LaTaO4 (space group Pna21), (100) surface by DFT-r2SCAN => surface energy γ 0.82 J/m²
BiTa29N50 (space group Amm2), (100) surface by DFT-r2SCAN => ionization energy 4.43 eV
RhPb2 (space group I4/mcm) by DFT-r2SCAN => B_0 92 GPa
Sr2ZrSiO6 (space group Fm-3m), As on Si's site by the study of a defect in HSE06 (with r2SCAN's lattice and size correction) => arsenic donor binding energy below the conduction band edge with the HSE06 hybrid functional 1.26 eV, defect acceptor charge transition level (CTL) relative to E_V from the HSE06 hybrid functional 4.21 eV, HSE06 depth of the defect's deepest level from the nearer band edge 1.26 eV
AuPt6Pd2Nb3 (space group C2/m, #12), (001) face, slab: large by the study of adsorption in BEEF-vdW (on RPBE's structures) => Bayesian error estimate σ for the adsorption energy of hydrogen (BEEF-vdW) 0.09 eV, BEEF-vdW ensemble standard deviation of the OH adsorption energy 0.15 eV, σ_BEEF-vdW(ΔE_ads(H) − ΔE_ads(OH)) 0.17 eV
InMnO4F2 (space group Cmme, #67) by r2SCAN+rVV10 => E_form -1.69 eV atom⁻¹
ZnTa5 (space group Cmmm, #65) by DFT-r2SCAN => E_form -0.02 eV atom⁻¹
PdNiY3 (space group R-3, #148), H_i defect by DFT-r2SCAN => binding energy (BE) of one additional H atom 1.05 eV, excess volume of the cell with one added H atom over the pristine cell 0.2 Å³, change in total magnetic moment of the cell on adding one H atom 0.07 μB
Al2Ru3Sc (space group P-3m1, #164) by DFT-r2SCAN => E_form -0.64 eV atom⁻¹
Ta2MgN4 (space group Cmcm, #63) by DFT-r2SCAN => crystallographic density D_x 9.45 g/cm^3, formation energy ΔE_cp relative to the most competing phases 89 meV per atom, cohesive energy 6.46 eV atom⁻¹
Sr3Pt2 (space group R-3), (0001) surface by DFT-r2SCAN => surface energy γ 0.64 J/m²
TiMg2O3 (space group R3m, #160), (11-20) face by DFT-r2SCAN => surface energy γ 2.00 J/m²
Ca6Sn2O (space group Fm-3m) by r2SCAN, for its lowest face => surface energy 0.72 J/m², ionisation energy (IE) for this crystal face 2.06 eV
Cu2CdO4 (space group I41/a) by the study of doping limits (r2SCAN, against HSE06's band edges) => p-type Fermi level limit above E_v 0.20 eV, upper limit of the Fermi level under n-type doping, measured down from the CBM -1.56 eV
Ti3TaC4 (space group Pm-3m), (100) surface by the study of adsorption in HSE06 (starting from r2SCAN's structures) => hybrid-DFT (HSE06) adsorption energy for *H -0.33 eV
Ru2ThP2 (space group Pnma, #62) by DFT-r2SCAN => E_form -1.14 eV atom⁻¹